Simulation summary

| crystal | symmetry | method | result |
|---|---|---|---|
| SrCa2Zn4ON4 | R3m | r²SCAN | mass density 5.33 g/cm3; decomposition energy (negative if stable) 12 meV atom⁻¹; cohesive energy 3.76 eV per atom |
| Hf(CN2)2 | P21/c | r2SCAN+rVV10 | mass density 5.38 g/cm3; decomposition energy (negative if stable) 97 meV atom⁻¹; cohesive energy 6.49 eV per atom |
| Fe3Pt | Immm | r²SCAN | mass density 11.67 g/cm3; decomposition energy (negative if stable) 32 meV atom⁻¹; cohesive energy 5.09 eV per atom; density of states at the Fermi energy 0.66 per eV per atom |
| Sc3ZnC | Pm-3m | r²SCAN | mass density 3.87 g/cm3; decomposition energy (negative if stable) 11 meV atom⁻¹; density of states at the Fermi energy 0.60 per eV per atom |